Calculated properties

SG4 run on Sc2Ir3Zn [P-3m1] finished: energy of formation = -0.70 eV per atom
PBEsol run on LaHf2NbO8 [I-4] (remark: without LO-TO splitting) finished: top optical phonon = 779 cm⁻¹
PET-OMAD-S (machine-learned potential) run on Li2ZnSi [F-43m] finished: energy of formation = -0.29 eV per atom
r2SCAN run on CdSb2 [Pna2_1] finished: calculated band gap = 0.89 eV
PBEsol run on CuRh2Pt [I4/mmm], cell parameters taken from IrRh2Pt finished: resistivity from phonons at 300 K (in the basal plane) = 11.94 μΩ cm, resistivity from phonons at 300 K (along c) = 30.44 μΩ cm, electron-phonon coupling constant λ = 0.248, electrons' mean free path at 300 K = 7.988 nm
PBEsol run on InGaAl2Sb3As [Cm] finished: bulk modulus = 54 GPa
r²SCAN-L run on CaHf2Ir2 [I4/mmm] finished: calculated band gap = 0.00 eV
rMS-RPBEl run on WRh4 [I4/m] finished: volume = 14.0 Å³ per atom
PET-OMat-S (machine-learned potential) run on YCu3P [P4mm] finished: elastic constant C44 = 60.95 GPa, Poisson's ratio (Hill average) = 0.297, longitudinal speed of sound in a polycrystal = 5.157 km/s, transverse speed of sound in a polycrystal = 2.773 km/s, elastic Debye temperature = 369.9 K
PET-MAD-S 1.6 (machine-learned potential) run on InAlN2 [P3m1] finished: volume = 12.9 Å³ per atom
r2SCAN run on D03 Ta3W finished: density of states within about 0.2 eV of the Fermi level = 0.995 states/eV per atom, mean Fermi velocity = 6.442 10⁵ m/s, Drude plasma energy (mean over directions) = 8.371 eV, resistivity times mean free path, ρλ (mean over directions) = 5.069 10⁻¹⁶ Ω m²
AM05 run on Zr2Zn3Ga [Pmm2] finished: volume = 16.7 Å³ per atom
SevenNet-l3i5 (machine-learned potential) run on HfAu2In [P4/mmm] (remark: doubtful: it relaxed to a cell whose proportions differ from the given one's by over 8%; without LO-TO splitting) finished: top optical phonon = 140 cm⁻¹
r²SCAN+D3(BJ) run on As2SSe2 [C2/m] finished: energy of formation = -0.14 eV per atom
r2SCAN run on Pb2Ge7Si3 [P3m1] finished: energy of formation = 0.19 eV per atom
rVV10 run on Co5Ir [C2/m] (remark: doubtful: it includes the strain energy of another functional's geometry) finished: energy of formation = 0.08 eV per atom
PBEsol run on HfIn3N4 [Pm-3m] finished: bulk modulus = 184 GPa
rSCAN run on SrNiRuSiGe [C222_1] (remark: doubtful: it includes the strain energy of another functional's geometry) finished: energy of formation = -0.59 eV per atom
SCAN run on Fe4AlGa3Ge4 [I4mm] (remark: doubtful: it includes the strain energy of another functional's geometry) finished: energy of mixing from FeAlGe and FeGaGe in the P4/nmm structure = -0.296 meV/atom
r2SCAN run on Sn4Ge3Si3 [R3m] finished: calculated band gap = 0.00 eV
optB88-vdW run on NbRu2RhAl2 [P4mm] finished: volume = 14.4 Å³ per atom
AM05 run on Ca2Pd2Ru2Si3Ge [C2] (remark: doubtful: it includes the strain energy of another functional's geometry) finished: energy of formation = -0.75 eV per atom
GFN1-xTB (tight binding) run on GeSi7C8 [F-43m] finished: volume = 11.4 Å³ per atom
PET-OMat-S (machine-learned potential) run on rocksalt hafnium(IV) carbide [Fm-3m], uniaxial strain ε = +1.5% along [110] finished: lowest optical phonon at the zone centre (negative if imaginary) = 346.2 cm⁻¹
HSE06 run on RbScZnCl6 [P312] finished: density = 2.517 g/cm³, mean distance to the nearest neighbour = 2.576 Å, lattice constant a = 6.494 Å, lattice constant c = 7.380 Å, mean distance from Cl to its 2 nearest neighbours = 2.488 Å
HISS run on CuAu-type copper indium disulfide finished: calculated band gap = 1.82 eV [observed: CuInS2 (tetragonal, I-42d): band gap = 1.5 eV (direct)]
r²SCAN+SOC run on NbV5Sn2 [P-4m2] finished: density of states within about 0.2 eV of the Fermi level = 1.205 states/eV per atom
PBEsol run on Be2Zn [Fd-3m] finished: density of states within about 0.2 eV of the Fermi level = 0.127 states/eV per atom, shear modulus (Hill average) = 83.03 GPa, Young's modulus (Hill average) = 201.8 GPa, elastic constant C11 = 220.0 GPa, elastic constant C12 = 67.11 GPa, elastic constant C44 = 87.75 GPa
HSE06 run on Cr3Si (trichromium silicide) [Pm-3n], -3% (111) biaxial strain finished: lowest optical phonon at the zone centre (negative if imaginary) = 227.8 cm⁻¹
r²SCAN+D3(BJ) run on 1T-HfS2 [P-3m1], at 4 GPa finished: lowest optical phonon at the zone centre (negative if imaginary) = 170.8 cm⁻¹
r2SCAN run on Cu3Te2 [R32] finished: volume = 19.9 Å³ per atom
PBEsol run on Cs2MoOBr5 [I4mm], -1.5% (001) biaxial strain finished: net moment = 0.11 μB per atom